crystal & system & functional & result \\
\hline
second saddle point on the aqueous H$_2$O$_2$ oxidation pathway of the In-P bond of In(OH)$_2$(H$_2$O)-PH$_2$, a cluster model of InP & 3 further explicit waters, etchant at 1 mol/L, multistep oxidation; at this point: In-O forms & B3LYP-D4/C-PCM & In-P distance (bond to the leaving group) 2.555 Å; magnitude of the imaginary frequency 70 cm-1; In-O distance (forming bond) 2.604 Å; angle between the forming bond and the bond to the leaving group 85 degrees \\
transition state 1 in the aqueous-phase In–P scission of the InP model cluster InCl$_2$(H$_2$O)-PH$_2$ by HF & 3 further explicit waters, etchant at 1 mol/L, a path on which the metal first binds the new group; at this point: H transfer & B3LYP-D4/C-PCM & In-P distance (bond to the leaving group) 2.583 Å; magnitude of the imaginary frequency 678 cm-1 \\
third intermediate in the aqueous oxidation of the In-P bond of In(OH)2(H2O)-PH2 (a cluster model of InP) by H2O2 & 2 further explicit waters, etchant at 1 mol/L, multistep oxidation; at this point: with the bond whole and a new group other than water on the metal after the oxidant has split & B3LYP-D4/C-PCM & In-P distance (bond to the leaving group) 2.554 Å \\